Calculations on the vacancy–Zn complex (V<sub>O</sub>–Zn<sub>Ga</sub>) in monoclinic InGaZnO<sub>4</sub> (indium gallium zinc oxide) [P2/m, monoclinic] (Ga and Zn ordered in rows, charge 0, spin 1/2, on the O site with 2 Ga and 2 Zn at a mean 1.99 Å, about Cs symmetry, nucleus: Ga with 5 O at 1.86 to 2.17 Å, 3.35 Å from the atom with the most spin, mean of 2 alike) with hybrid DFT (HSE06) (remark: this charge is never the stable one) yield a C<sub>Q</sub>(⁶⁹Ga) of 10.6 MHz, a η<sub>EFG</sub> of 0.24, a net unpaired spin inside the atomic Voronoi polyhedron of 0.002 electrons, a N<sub>s</sub>↑ − N<sub>s</sub>↓ in the atom's PAW sphere of 0.002 electrons and a p-orbital spin population in the atom's PAW sphere of 0.001 electrons.
Calculations on Re substituting for Ga (Re<sub>Ga</sub>) in wurtzite GaN (charge +3, spin 1/2, about Cs symmetry, nucleus: Ga with 4 N at 1.92 to 2.08 Å, 3.28 Å from the atom with the most spin, mean of 2 alike) with DD-PBE0 on HSE06 geometries yield a C<sub>Q</sub>(⁶⁹Ga) of 41.2 MHz and a net unpaired spin inside the atomic Voronoi polyhedron of 0.011 electrons.